| Formula | System | Functional | Remark | Result |
|---|---|---|---|---|
| reaction Rh(hfac)(CO)2* → Rh(CO)2* + hfac* on Rh(211) precovered with 11.2 B per nm² | 1.78 nm² cell, hfac: hexafluoroacetylacetonate | rev-vdW-DF2 | this method missed its lab check on clean surfaces' barriers; the surface itself rearranges; DFT didn't follow the whole path | barrier height from the adsorbed reactant to the transition state 0.79 eV; E<sub>TS</sub> relative to the gas-phase reactant -2.48 eV |
| the reaction CH3CH(CH3)OH* → CH3CH(CH2)OH* + H* on Ir(111) precovered with 2.5 Me-amd per nm² | 1.61 nm² cell, Me-amd: N,N'-dimethylacetamidinate | rev-vdW-DF2 | this method missed its lab check on clean surfaces' barriers | barrier height from the adsorbed reactant to the transition state 1.03 eV |
| the reaction HI* → H* + I* on Ru(0001) precovered with 1.3 dmpd per nm² | 1.59 nm² cell, dmpd: 2,4-dimethylpentadienyl | RPBE//rev-vdW-DF2 | an adsorbed state may be short-lived; the saddle is mainly another motion than the bond's breaking | barrier height from the adsorbed reactant to the transition state 0.21 eV |